Computed values

gaseous NiCl2(SMe2)
functional: r²SCAN-D4//PBE0-D3(BJ)
EBS − ET (broken-symmetry singlet vs triplet): 33.5 kJ mol⁻¹

gaseous [WI5]2
functional: r²SCAN-D4//PBE0-D3(BJ)
remark: a ground state's spin is unsure
EBS − ET (broken-symmetry singlet vs triplet): 1.0 kJ mol⁻¹

gaseous MoOI2
functional: r²SCAN-D4//PBE0-D3(BJ)
energy of the broken-symmetry singlet relative to the triplet: 16.5 kJ/mol

gaseous [V(OEt)4]2
functional: ωB97M-V//PBE0-D3(BJ)
remark: a ground state's spin is unsure
EBS − ET (broken-symmetry singlet vs triplet): 0.3 kJ mol⁻¹